Within DFT (PBE), monoclinic GeSi2O6 [C2] (+1.5% biaxial strain in the (100) plane) is found to have an energy relative to the unstrained cell of 1.452 meV/atom and a mean in-plane stress, positive in tension of 1.330 GPa.
orthorhombic HgZnSSe [Pmm2] (+1.5% biaxial strain in the (001) plane) was studied in SCAN, where its energy relative to the unstrained cell equals 2.923 meV/atom and its mean in-plane stress, positive in tension equals 1.025 GPa.
tetragonal lanthanum chromium oxide La2CrO6 [I-42m] (-1.5% biaxial strain in the (001) plane, other dimensions held) was studied in DFT (PBE), where its energy relative to the unstrained cell equals 5.475 meV/atom and its mean in-plane stress, positive in tension equals -3.421 GPa.
A 2D slab of GaIn3Se3S (+1.2% biaxial strain in its plane) was studied in MACE-MPA-0 (machine-learned potential), where its energy relative to the unstrained cell equals 2.304 meV/atom and its mean in-plane stress, positive in tension equals 0.862 N/m.
Within DFT (LDA), ReO3-type tungsten trioxide (-0.8% biaxial strain in the (110) plane) is found to have an energy relative to the unstrained cell of 2.738 meV/atom and a mean in-plane stress, positive in tension of -3.924 GPa.
Within CHGNet 0.3.0+D3(BJ) (machine-learned potential), Zr2SnSiO8 [I-4m2] (+1% biaxial strain in the (001) plane) is found to have an energy relative to the unstrained cell of 2.202 meV/atom and a mean in-plane stress, positive in tension of 2.741 GPa.
monoclinic tantalum vanadium phosphide TaVP2 [C2] (+1% biaxial strain in the (001) plane) was studied in DFT (r2SCAN), where its energy relative to the unstrained cell equals 3.807 meV/atom and its mean in-plane stress, positive in tension equals 4.208 GPa.
monoclinic scandium copper indium oxide ScCu3In2O6 [C2/m] (+1.6% biaxial strain in the (001) plane) was studied in DFT (PBEsol), where its energy relative to the unstrained cell equals 3.450 meV/atom and its mean in-plane stress, positive in tension equals 2.787 GPa.
Within PW91, TiGeO4 [Cmmm] (+1% biaxial strain in the (100) plane) is found to have an energy relative to the unstrained cell of 3.115 meV/atom and a mean in-plane stress, positive in tension of 5.278 GPa.
Within DFT (PBEsol), a 2D slab of zirconium tin sulfide ZrSnS4 (+3% uniaxial strain in its plane, at right angles to a shortest lattice vector, other dimensions held) is found to have an energy relative to the unstrained cell of 5.859 meV/atom and a uniaxial stress, positive in tension of 1.634 N/m.
tetragonal Mn-Zn-Al compound Mn2ZnAl [P4/mmm] (+1.6% uniaxial strain along [001]) was studied in PET-OMat-S (machine-learned potential), where its energy relative to the unstrained cell equals 1.077 meV/atom and its uniaxial stress, positive in tension equals 1.404 GPa.
orthorhombic barium calcium silicide BaCaSi4 [C222_1] (+0.75% biaxial strain in the (010) plane) was studied in SevenNet-0 (machine-learned potential), where its energy relative to the unstrained cell equals 0.605 meV/atom and its mean in-plane stress, positive in tension equals 0.534 GPa.
orthorhombic Cr-Fe-Ni compound CrFeNi2 [Pmmm] (-1.6% biaxial strain in the (001) plane) was studied in MEAM (force field), where its energy relative to the unstrained cell equals 5.378 meV/atom and its mean in-plane stress, positive in tension equals -4.735 GPa.
cubic CaTiO3 [Pm-3m] (+2% biaxial strain in the (001) plane, other dimensions held) was studied in rigid-ion Morse (force field), where its energy relative to the unstrained cell equals 10.91 meV/atom and its mean in-plane stress, positive in tension equals 7.257 GPa.
Nb4VC2N3 [P-6m2] (-0.75% uniaxial strain along [11-20]) was studied in PET-MAD-S 1.6 (machine-learned potential), where its energy relative to the unstrained cell equals 0.821 meV/atom and its uniaxial stress, positive in tension equals -3.364 GPa.
hexagonal MoSSe [P-6m2] (+6.75% shear strain between [11-20] and [1-100]) was studied in PBE+rVV10L, where its energy relative to the unstrained cell equals 20.50 meV/atom and its shear stress equals 4.965 GPa.
Within DFT (r2SCAN), trigonal Sn3SeTe2 [P-3m1] (-1.5% biaxial strain in the (0001) plane) is found to have an energy relative to the unstrained cell of 3.416 meV/atom and a mean in-plane stress, positive in tension of -1.193 GPa.
Within SevenNet-l3i5 (machine-learned potential), orthorhombic Al3Ga3P4As2 [Pmm2] (-1% uniaxial strain along [010]) is found to have an energy relative to the unstrained cell of 0.676 meV/atom and a uniaxial stress, positive in tension of -1.001 GPa.
TaMoN2 [C2/m] (-0.8% uniaxial strain along [010]) was studied in PET-MAD-S 1.6 (machine-learned potential), where its energy relative to the unstrained cell equals 0.825 meV/atom and its uniaxial stress, positive in tension equals -3.062 GPa.
Within non-SCC DFTB (tight binding), tetragonal silica [I-4] (-0.75% biaxial strain in the (110) plane) (remark: doubtful) is found to have an energy relative to the unstrained cell of 0.347 meV/atom and a mean in-plane stress, positive in tension of -0.493 GPa.
CdHgS2 [P3m1] (-1% uniaxial strain along [11-20]) was studied in Stillinger-Weber (force field), where its energy relative to the unstrained cell equals 0.691 meV/atom and its uniaxial stress, positive in tension equals -0.885 GPa.
Within PET-OMat-S (machine-learned potential), orthorhombic hafnium zirconium titanium oxide HfZr2TiO8 [C222] (+0.8% uniaxial strain along [001]) is found to have an energy relative to the unstrained cell of 0.382 meV/atom and a uniaxial stress, positive in tension of 1.086 GPa.
Within DFT (PBEsol), h-BN-type magnesium oxide (-2.4% biaxial strain in the (11-20) plane) is found to have an energy relative to the unstrained cell of 7.407 meV/atom and a mean in-plane stress, positive in tension of -4.478 GPa.
Within LDA+U, orthorhombic PZT 50/50 [Pmm2] (+1.5% biaxial strain in the (010) plane, other dimensions held) is found to have an energy relative to the unstrained cell of 5.595 meV/atom and a mean in-plane stress, positive in tension of 4.355 GPa.